Within r2SCAN, a selenium-for-sulfur substitution (site 2 of 4) in monoclinic VSn₂NbS₈ (No. 10) (site fraction 1/16) is found to have a density of states within about 0.4 eV of the Fermi level of 0.179 states/eV per atom, a spin polarisation near the Fermi level of 77.47 %, a net spin moment of the cell of 3.991 μB and a largest spin moment on one atom of 1.624 μB.

The (100) face of monoclinic W₇Mo₅ (No. 12) (film 13.3 angstroms in thickness) was studied in HSE12s, where its density of states within about 0.2 eV of the Fermi level equals 0.500 states/eV per atom.

A neutral sulfur monovacancy (site 3 of 7) in monoclinic TiMo₃S₇Se (No. 6) (24-site supercell, all Δμ = 0 relative to the elemental phases) was studied in LDA (remark: doubtful: it includes the strain energy of another functional's geometry), where its formation energy equals 2.7 eV.

The (100) surface of SrAs (Immm) (9.1 Å film) was studied in HSE06, where its calculated band gap equals 0.7 eV.

The (100) face of CrB-type vanadium monoboride (film 9.0 angstroms in thickness) was studied in PBEsol, where its work function equals 4.2 eV.

rhombohedral Zn₃Tl₂Se₆ (No. 146) was studied in PBEsol, where its formation energy equals -0.4 eV/atom.

Within WC, an iron-for-nickel substitution in tetragonal VRuNiGa (No. 119) (site fraction 1/8) (remark: doubtful: it includes the strain energy of another functional's geometry) is found to have a substitution energy of 0.2 eV.

A slab cut parallel to the (110) plane of Ta₃Ag₂ (thickness ≈ 7 Å, Cd substituted for the outermost Ag) was studied in PBEsol, where its density of states within about 0.2 eV of the Fermi level equals 0.851 states/eV per atom.